Calculated properties

Formula  Space group  Case  Theory  Remark  Result
monoclinic HfO2  -  Ti-on-Hf substitution, charge -2, spin 1, about C1 symmetry, nucleus: Ti with 7 O at 2.14 to 2.34 Å, part of the defect and with the most spin  DD-PBE0 on HSE06 geometries  -  net spin on the atom (in its Voronoi cell) 1.599 electrons
4H-SiC  No. 186  C vacancy defect complexed with an O-on-C substitution, 4H polytype, charge +1, spin 1/2, on the hexagonal site of C and the quasi-cubic site of C, about Cs symmetry, nucleus: Si with 4 C at 1.88 to 1.90 Å, 3.06 Å from the atom with the most spin, mean of 2 alike  HSE06 hybrid DFT  -  net spin on the atom (in its Voronoi cell) 0.015 electrons; net s spin on the atom (in its PAW sphere) 0.003 electrons; net p spin on the atom (in its PAW sphere) 0.006 electrons; net d spin on the atom (in its PAW sphere) 0.003 electrons
alpha-quartz SiO2  -  P-on-Si substitution, charge 0, spin 1/2, about C2 symmetry, nucleus: P with 4 O at 1.59 to 1.67 Å, part of the defect and with the most spin  DD-PBE0 on HSE06 geometries  this charge is never the stable one  net spin on the atom (in its Voronoi cell) 0.543 electrons
diamond cubic Si  No. 227  C at an interstitial site complexed with substitutional Ge, charge -1, spin 1/2, about Cs symmetry, nucleus: Si with 4 Si at 2.37 to 2.44 Å, 3.37 Å from the atom with the most spin  DD-PBE0 on HSE06 geometries  -  net spin on the atom (in its Voronoi cell) 0.037 electrons
zinc-blende GaAs  F-43m  O on As's site, charge 0, spin 1/2, about C3v symmetry, nucleus: Ga with 4 As at 2.45 to 2.46 Å, 4.05 Å from the atom with the most spin, mean of 3 alike  HSE06 hybrid DFT  this charge is never the stable one  net spin on the atom (in its Voronoi cell) 0.025 electrons; net s spin on the atom (in its PAW sphere) 0.008 electrons; net p spin on the atom (in its PAW sphere) 0.011 electrons; net d spin on the atom (in its PAW sphere) 0.003 electrons
beta-Si3N4  P63/m  As on N's site, charge -3, spin 1/2, on the N site with 3 Si at a mean 1.74 Å, about C1 symmetry, nucleus: Si with 4 N at 1.71 to 1.75 Å, 3.44 Å from the atom with the most spin  PBEsol on HSE06 geometries  this charge is never the stable one  net spin on the atom (in its Voronoi cell) 0.008 electrons
zinc-blende Si0.5Ge0.5  -  H at an interstitial site complexed with a C-on-Si substitution, an ordered alloy, charge 0, spin 1/2, about C3v symmetry, nucleus: Ge with 4 Si at 2.39 to 2.40 Å, 3.65 Å from the atom with the most spin, mean of 3 alike  HSE06 hybrid DFT  -  net spin on the atom (in its Voronoi cell) 0.031 electrons; net s spin on the atom (in its PAW sphere) 0.005 electrons; net p spin on the atom (in its PAW sphere) 0.011 electrons; net d spin on the atom (in its PAW sphere) 0.003 electrons
A-type La2O3  -  F-on-O substitution, charge 0, spin 1/2, on the O site with 6 La at a mean 2.73 Å, about C3v symmetry, nucleus: La with 7 O at 2.35 to 2.73 Å, 3.88 Å from the atom with the most spin, mean of 3 alike  PBEsol on HSE06 geometries  this charge is never the stable one; the defect's images may have set the spin's place  net spin on the atom (in its Voronoi cell) 0.002 electrons
monoclinic InGaZnO4  No. 10  H at an interstitial site complexed with a Ga vacancy defect, Ga and Zn ordered in rows, charge -1, spin 1/2, about C1 symmetry, nucleus: O with 2 Ga at 1.89 to 2.18 Å and 2 Zn at 1.98 to 1.99 Å, 2.55 Å from the atom with the most spin  r²SCAN on HSE06 geometries  this charge is never the stable one  net spin on the atom (in its Voronoi cell) 0.089 electrons
sinoite (Si2N2O)  -  C-on-N substitution complexed with a C-on-N substitution, charge +1, spin 1/2, about C1 symmetry, nucleus: C with 3 Si at 1.84 to 1.86 Å, part of the defect, 2.68 Å from the atom with the most spin  r²SCAN on HSE06 geometries  this charge is never the stable one  net spin on the atom (in its Voronoi cell) 0.228 electrons
α-GaN  -  O at an interstitial site, charge -1, spin 1/2, about Cs symmetry, nucleus: Ga with 4 N at 1.83 to 1.97 Å, 1.83 Å from the atom with the most spin  DD-PBE0 on HSE06 geometries  this charge is never the stable one  net spin on the atom (in its Voronoi cell) -0.002 electrons
monoclinic ZrO2  No. 14  Fe-on-Zr substitution, charge +2, spin 3, about C1 symmetry, nucleus: Zr with 7 O at 2.04 to 2.28 Å, 3.13 Å from the atom with the most spin  PBEsol on HSE06 geometries  not a gapped ground state in this method  net spin on the atom (in its Voronoi cell) 0.003 electrons